| compound | symmetry | system | method | calculated bandgap energy [eV] | measured |
|---|---|---|---|---|---|
| trigonal AlAs6Ga4In | #156 | - | r²SCAN | 0.54 | - |
| monoclinic ordered Si0.5Ge0.5 | #9 | - | GGA-PBEsol | 0.16 | Si0.5Ge0.5 (alloy, amorphous): optical gap = 1.45 eV (film, hydrogenated a-Si,Ge:H, about 50 at.% Ge, glow discharge, Tauc plot) |
| 3R beta-In2Se3 | - | (0001) in-plane biaxial strain of +3% | optB88-vdW | 0.00 | unstrained In2Se3 (β, R-3m): band gap = 1.42 eV (single crystal, extrapolated to 0 K, assuming intrinsic conduction, electrical conductivity) |
| ordered Sn0.5Ge0.5SSe | - | 2D form, uniaxially strained by +2% along a shortest lattice vector, transverse dimensions unchanged | HSE06@PBE | 0.97 | - |
| Na4SiO4 | P-1 | -3% uniaxial strain along [010] | HSE06 | 4.84 | - |
| rhombohedral STeW | #160 | under 2 GPa | LDA | 0.40 | - |
| Ti2CN | P-3m1 | on the lattice of Zr2CN | GGA-PBE | 0.00 | - |
| SbNbO4 | Pna21 | +0.5% biaxial strain in the (001) plane | HSE06@PBE | 4.11 | unstrained SbNbO4 (Pna21): band gap = 3.1 eV (powder) |
| GeSi7C8 | P3m1 | - | B3LYP | 3.15 | - |
| tetragonal ordered In0.5Al0.5Sb | #115 | - | PBE0@PBE | 1.78 | - |
| monoclinic Mo3ReS4Se4 | #6 | +2.4% (001) biaxial strain, out-of-plane dimension fixed | LDA | 0.00 | - |
| tetragonal O4ScTa | #115 | under 3 GPa | HSE06 | 4.06 | - |